DFT results

Formula; Space group; Case; Functional; Remark; Result
Ba2P2Se6 (barium hexaselenodiphosphate(IV)); #14; V_Ba center, at the chemical potential limit most favorable to the defect; r2SCAN+rVV10 with HSE06 band edges; -; formation energy with Fermi level at valence band top (charge -2) 3.44 eV
Bi6ZnO7(PO4)2; #5; Li_Zn center, at the chemical potential limit most favorable to the defect; r2SCAN with HSE06 band edges; -; "formation energy with Fermi level at valence band top (charge +2) -0.61 eV; formation energy with Fermi level at valence band top (charge -1) 2.11 eV"
ScSbSe3; #11; V_Sb center, at the chemical potential limit most favorable to the defect; r2SCAN+rVV10 with HSE06 band edges; further charges may be stable; formation energy with Fermi level at valence band top (charge -3) 1.27 eV
InAlSb2; #115; In_Al center, at the chemical potential limit most favorable to the defect; r2SCAN+rVV10 with HSE06 band edges; -; formation energy with Fermi level at valence band top (charge 0) -0.03 eV
Cu2InAlTe4; I-42m, tetragonal; Er-for-In substitution, Δμ at the growth limit of lowest defect ΔH_f; r2SCAN+rVV10 with HSE06 band edges; -; formation energy with Fermi level at valence band top (charge 0) 1.14 eV
KSi2P3; C2/c; C on P's site, site 8f at 0.15 0.32 0.82, in the growth that favours it most; r2SCAN with HSE06 band edges; further charges may be stable; "formation energy with Fermi level at valence band top (charge +1) 2.32 eV; formation energy with Fermi level at valence band top (charge 0) 1.75 eV; formation energy with Fermi level at valence band top (charge -1) 2.54 eV"
BaZr(BO3)2 (barium zirconium borate); #148; K_Ba center, at the chemical potential limit most favorable to the defect; r2SCAN with HSE06 band edges; further charges may be stable; "formation energy with Fermi level at valence band top (charge 0) 1.47 eV; formation energy with Fermi level at valence band top (charge -1) 2.65 eV"
HfSnO4; #65; F_O center, 4h site at (0.2, 0, 0.5), under the most favorable growth conditions for the defect; r2SCAN with HSE06 band edges; further charges may be stable; "formation energy with Fermi level at valence band top (charge +1) -2.57 eV; formation energy with Fermi level at valence band top (charge -1) 6.03 eV"